Calculated properties

clean W(110) surface, reaction Mo(cht)(CO)3 → Mo(cht)(CO)2* + CO* (Mo(cht)(CO)3 = tricarbonyl(cycloheptatriene)molybdenum) at a full inhibitor layer of ethanol (bound by EtOH → C2H5O* + ½ H2; 6.7 per nm²), slab cell with a surface area of 1.48 nm² by rev-vdW-DF2//r2SCAN+rVV10 (remark: not checked against measurements; a spectator ligand has slipped on or left its metal; other bonds change too; the inhibitors move aside, over an unknown barrier) -> reaction energy (from the separated reactants to the adsorbed products) 1.03 eV
Si(110) covered by a monolayer of hydrogen (one atom bound to each uppermost Si), reaction Ge2H6 → GeH2(GeH3)* + H* (opening one of the surface's Si-Si bonds), cell footprint 1.25 nm², gas pressure set to 10 Pa by transition-state theory on ωB97M-V//r2SCAN+rVV10 (remark: r2SCAN+rVV10 missed its lab check on sticking probabilities; a higher saddle may lie on the way; other bonds change too) -> Arrhenius activation energy of the reaction from the adsorbed state (250 °C) 2.65 eV, log10 of the rate constant of the reaction from the adsorbed state in s⁻¹ (250 °C) -13.6, log10 of the reverse rate constant in s⁻¹ (250 °C) -4.8, log10 of the forward rate per site in s⁻¹, ignoring the reverse reaction (250 °C) -22.6
(2×1)-reconstructed Si₀.₅Ge₀.₅(100) with each dimer atom capped by one H, reaction MoO2Cl2 → MoO2Cl* + Cl* (opening one of the surface's Si-Ge bonds), cell footprint 1.22 nm², gas pressure set to 10 Pa by transition-state theory on optB88-vdW//r2SCAN+rVV10 (remark: r2SCAN+rVV10 missed its lab check on sticking probabilities; one random arrangement of the alloy; with estimated vibrations) -> log10 of the rate constant of the reaction from the adsorbed state in s⁻¹ (250 °C) -1.5
hydroxylated m-ZrO₂(1̄11) surface (4.5 bridging OH/nm²), reaction O-H* + Zr(NMe2)4 → O-Zr(NMe2)3* + HNMe2 (Zr(NMe2)4 = tetrakis(dimethylamido)zirconium) at a full inhibitor layer of acetylacetone (enol) (bound by Hacac + OH* → C5H7O2* + H2O; 3.0 per nm²), slab cell with a surface area of 1.33 nm² by HSE06-D3(BJ)//r2SCAN+rVV10 (remark: not checked against measurements; the inhibitors move aside, over an unknown barrier) -> transition-state energy (relative to the separated reactants) 2.13 eV, activation barrier (from the adsorbed state) 2.83 eV, shift of the transition-state energy by the inhibitor (inhibited less uninhibited surface, each at its best site) 4.93 eV, reaction energy (from the separated reactants to the adsorbed products) 2.05 eV, reaction energy (from the separated reactants to the separated products) 0.92 eV
amorphous MoO₃ with 4.1 × 10¹⁴ OH/cm² (model of Mo native oxide), MoO2Cl2 adsorbed on a full inhibitor layer of bis(dimethylamino)dimethylsilane (bound by SiMe2(NMe2)2 + H* → SiC4H12N* + C2H7N; 2.0 per nm²), slab cell with a surface area of 1.46 nm² by r2SCAN+rVV10 (remark: one patch of a glass that a learned potential made) -> shortest distance from the molecule's Mo to an inhibitor's N 2.38 Å, height of the precursor's Mo above the undisturbed layer's top heavy atom 1.0 Å, net Bader charge of the adsorbed molecule -0.19 e
clean Ru(0001) surface, reaction C6H18NSi2* + H2 → SiMe3(NHSiMe3) + H* at a full inhibitor layer of hexamethyldisilazane (bound by SiMe3(NHSiMe3) → Si2C6H18N* + ½ H2; 1.9 per nm²), slab cell with a surface area of 1.57 nm² by rev-vdW-DF2//r2SCAN+rVV10 (remark: r2SCAN+rVV10 missed its lab check on layers' densities and losses) -> reaction energy (from the separated reactants to the adsorbed products) -0.46 eV, reaction energy (from the separated reactants to the separated products) 0.45 eV, desorption energy of the gaseous product 0.91 eV
bare Mo(110), reaction [C4H9S]* + Si(OH)(OtBu)3 → OH* + [C4H9S]Si(OtBu)3 (Si(OH)(OtBu)3 = tris(tert-butoxy)(hydroxy)silane) at a full inhibitor layer of butanethiol (bound by BuSH → C4H9S* + ½ H2; 5.9 per nm²), less one molecule per cell,, 1.54 nm² cell, gas at 10 Pa by transition-state theory on optB88-vdW//r2SCAN+rVV10 (remark: not checked against measurements; a surface atom is drawn up, over an unknown barrier; from a constrained structure, not a true saddle; with estimated vibrations) -> log10 of the rate constant of the reaction from the adsorbed state in s⁻¹ (250 °C) -59.3
amorphous HfO₂ film surface with an areal OH density of 6.7/nm², reaction O-H* + CoCp2 → O-Co(C5H5)* + CpH (CoCp2 = bis(cyclopentadienyl)cobalt), slab cell with a surface area of 1.19 nm² by r2SCAN+rVV10 (remark: not checked against measurements; its electronic state is in doubt; one patch of a glass that a learned potential made) -> reaction energy (from the separated reactants to the separated products) 0.14 eV, desorption energy of the gaseous product 0.63 eV
TiN (100), bare, reaction Mo(CO)6 → Mo(CO)5* + CO* at a full inhibitor layer of butanoic acid (bound by nPrCOOH → C4H7O2* + ½ H2; 5.6 per nm²), less one molecule per cell,, slab cell with a surface area of 1.78 nm² by optB88-vdW//r2SCAN+rVV10 (remark: not checked against measurements; a product has no bond to the surface, and might desorb) -> reaction energy (from the separated reactants to the adsorbed products) 0.50 eV
clean Pt(111) surface, reaction C4H9S* → C4H8 + SH* at a full inhibitor layer of butanethiol (bound by BuSH → C4H9S* + ½ H2; 5.4 per nm²), slab cell with a surface area of 1.67 nm² by r2SCAN+rVV10 (remark: the reference surface relaxed to a lower form) -> lower bound on the transition state's imaginary frequency 678 cm-1
clean Cu(111) surface, tricarbonyl(1,3-cyclohexadiene)ruthenium adsorbed on a full inhibitor layer of butanethiol (bound by BuSH → C4H9S* + ½ H2; 6.1 per nm²), cell footprint 1.48 nm², gas pressure set to 10 Pa by transition-state theory on rev-vdW-DF2//r2SCAN+rVV10 (remark: not checked against measurements; with estimated vibrations) -> log10 of the equilibrium fractional coverage by the intact molecule, ignoring reactions (250 °C) -11.7
amorphous SiO₂ film surface with an areal OH density of 4.1/nm², reaction O-H* + SiH2I2 → O-SiHI2* + H2 at a full inhibitor layer of (dimethylamino)trimethylsilane (bound by SiMe3(NMe2) + H* → SiC3H9* + C2H7N; 2.8 per nm²), less one molecule per cell,, cell footprint 1.45 nm², gas pressure set to 10 Pa by transition-state theory on r2SCAN+rVV10 (remark: not checked against measurements; a higher saddle may lie on the way; an unconfirmed saddle; one patch of a glass that a learned potential made; the slab has a lower form; with estimated vibrations) -> log10 of the net rate per site in s⁻¹, ignoring competing reactions (250 °C) -13.8, log10 of the net rate per site in s⁻¹, ignoring competing reactions (400 °C) -10.9, log10 of the net rate per site in s⁻¹, ignoring competing reactions (550 °C) -9.1
clean Ir(111) surface, tetrakis(dimethylamido)hafnium adsorbed on a full inhibitor layer of (dimethylamino)trimethylsilane (bound by SiMe3(NMe2) → SiC5H14N* + ½ H2; 1.9 per nm²), slab cell with a surface area of 1.59 nm² by r2SCAN+rVV10 (remark: not checked against measurements) -> molecular adsorption energy (negative if bound) -0.89 eV
disordered RuO₂/Ru(0001) with 3.8 OH nm⁻², a stand-in for ruthenium's native oxide, reaction Hf(MeCp)2Me2 → Hf(MeCp)2Me* + Me* (Hf(MeCp)2Me2 = dimethylbis(methylcyclopentadienyl)hafnium), slab cell with a surface area of 1.57 nm² by r2SCAN+rVV10 (remark: not checked against measurements; one patch of a glass that a learned potential made) -> reaction energy (from the separated reactants to the adsorbed products) -2.73 eV
amorphous Si₃N₄ surface with 4.3 NH₂ nm⁻² and 4.3 NH nm⁻², bis(cyclopentadienyl)dihydridomolybdenum adsorbed on a full inhibitor layer of acetic acid (bound by AcOH + NH2* → C2H3O2* + NH3; 4.3 per nm²), less one molecule per cell,, cell footprint 1.16 nm², gas pressure set to 10 Pa by transition-state theory on rev-vdW-DF2//r2SCAN+rVV10 (remark: not checked against measurements; one patch of a glass that a learned potential made; the slab has a lower form; with estimated vibrations) -> log10 of the equilibrium fractional coverage by the intact molecule, ignoring reactions (250 °C) -6.6
amorphous Al₂O₃ film surface with an areal OH density of 7.2/nm², reaction O-[C3H9Si]* + WOCl4 → O-WOCl3* + [C3H9Si]Cl at a full inhibitor layer of (dimethylamino)trimethylsilane (bound by SiMe3(NMe2) + H* → SiC3H9* + C2H7N; 2.7 per nm²), less one molecule per cell,, cell footprint 1.11 nm², gas pressure set to 10 Pa by transition-state theory on r2SCAN+rVV10 (remark: not checked against measurements; one patch of a glass that a learned potential made; the slab has a lower form; with estimated vibrations) -> log10 of the prefactor of the reaction from the adsorbed state in s⁻¹ (400 °C) 13.2, log10 of the rate constant of the reaction from the adsorbed state in s⁻¹ (400 °C) 2.3
AlN(0001), with NH2 on three in four of the top Al atoms and NH3 on the rest, carrying the product of Mo(PhEt)2 → Mo(PhEt)* + PhEt, H2 adsorbed, cell footprint 1.00 nm², gas pressure set to 10 Pa by transition-state theory on optB88-vdW//r2SCAN+rVV10 (remark: not checked against measurements; its electronic state is in doubt; the polar slab has an unscreened field; the precursor's own reaction is doubtful) -> log10 of the equilibrium fractional coverage by the intact molecule, ignoring reactions (250 °C) -6.6
wurtzite CoO(0001) with 5.7 bridging OH per nm² (a model of cobalt's native oxide), reaction O-H* + Ru(cymene)(chd) → O-Ru(chd)(cymene·H)* (Ru(cymene)(chd) = (1,3-cyclohexadiene)(p-cymene)ruthenium), 1.40 nm² cell, gas at 10 Pa by transition-state theory on r2SCAN+rVV10 (remark: this method missed its lab check on sticking probabilities; a lower path may exist; the product can fall back, so it assumes a further step that takes 1 s; with estimated vibrations) -> log10 of the net rate per site in s⁻¹, ignoring competing reactions (150 °C) -12.2, log10 of the net rate per site in s⁻¹, ignoring competing reactions (250 °C) -12.9, log10 of the net rate per site in s⁻¹, ignoring competing reactions (350 °C) -13.4, log10 of the net rate per site in s⁻¹, ignoring competing reactions (450 °C) -13.8
bare cubic TaN(100), distorted, reaction Hf(NMe2)4 → C8H23HfN4* + H* (by C-H scission, on the surface's metal atoms; Hf(NMe2)4 = tetrakis(dimethylamido)hafnium) at a full inhibitor layer of 3-hexyne (bound by hexyne → C6H9* + ½ H2; 3.2 per nm²), slab cell with a surface area of 1.54 nm² by optB88-vdW//r2SCAN+rVV10 (remark: not checked against measurements; its electronic state is in doubt; the ideal slab's distortion is peculiar to this cell) -> transition-state energy (relative to the separated reactants) 0.80 eV, activation barrier (from the adsorbed state) 1.81 eV, shift of the transition-state energy by the inhibitor (inhibited less uninhibited surface, each at its best site) 3.76 eV
NiAl (110), bare, reaction Ru(tmm)(CO)3 → Ru(tmm)(CO)2* + CO* (Ru(tmm)(CO)3 = tricarbonyl(trimethylenemethane)ruthenium), cell footprint 0.92 nm², gas pressure set to 10 Pa by transition-state theory on r2SCAN+rVV10 (remark: this method missed its lab check on sticking probabilities; a higher saddle may lie on the way; a lower path may exist; the adsorbed molecule has a nearly broken bond; the product can fall back, so it assumes a further step that takes 1 s; with estimated vibrations) -> log10 of the net rate per site in s⁻¹, ignoring competing reactions (150 °C) 3.0, log10 of the net rate per site in s⁻¹, ignoring competing reactions (250 °C) 4.1, log10 of the net rate per site in s⁻¹, ignoring competing reactions (350 °C) 3.6, log10 of the net rate per site in s⁻¹, ignoring competing reactions (450 °C) 1.5
hydroxylated (0001) surface of hexagonal La₂O₃ with 10.0 OH groups per nm², reaction MoF6 → MoF5* + F*, slab cell with a surface area of 1.20 nm² by r2SCAN+rVV10 (remark: other bonds change too; the slab has a lower form; the surface has many forms, and lower ones may exist) -> Bader charge of the reacting La atom at the transition state 2.11 e, Bader charge of the reacting O atom at the transition state -0.96 e, Bader charge of the reacting Mo atom at the transition state 3.07 e, Bader charge of the reacting F atom at the transition state -0.78 e
Cl-Si(100) (2×1, singly terminated dimer atoms) relative to a-SiO₂ at a surface OH coverage of 4.1 nm⁻², initial uptake of bis(cyclopentadienyl)ruthenium with no inhibitor, gas-phase precursor at a pressure of 10 Pa by transition-state theory on optB88-vdW//r2SCAN+rVV10 (no better than guessing on published processes) (remark: r2SCAN+rVV10 missed its lab check on sticking probabilities; first steps on ideal surfaces, not a film's selectivity; one patch of a glass that a learned potential made; the limits are for a further step that takes 1 s or no time; the slab has a lower form; this approach missed its lab check on selectivity; uptake on Cl-terminated Si may be too high) -> lower limit of log10 of the uptake rate on Cl-terminated Si over that on SiO2 (150 °C) -33.9, lower limit of log10 of the uptake rate on Cl-terminated Si over that on SiO2 (250 °C) -28.4, lower limit of log10 of the uptake rate on Cl-terminated Si over that on SiO2 (350 °C) -25.5, upper limit of log10 of the uptake rate on Cl-terminated Si over that on SiO2 (150 °C) -24.9, upper limit of log10 of the uptake rate on Cl-terminated Si over that on SiO2 (250 °C) -21.1, upper limit of log10 of the uptake rate on Cl-terminated Si over that on SiO2 (350 °C) -18.6
hydroxylated w-ZnO(0001) with 5.6 bridging OH nm⁻², reaction O-H* + HfCl4 → O-HfCl3* + HCl at a full inhibitor layer of aniline (bound by aniline + OH* → C6H6N* + H2O; 4.9 per nm²), less one molecule per cell,, slab cell with a surface area of 1.44 nm² by optB88-vdW//r2SCAN+rVV10 (remark: not checked against measurements; other bonds change too; the polar slab has an unscreened field; the reference layer relaxed to a lower form) -> reaction energy (from the separated reactants to the separated products) 0.55 eV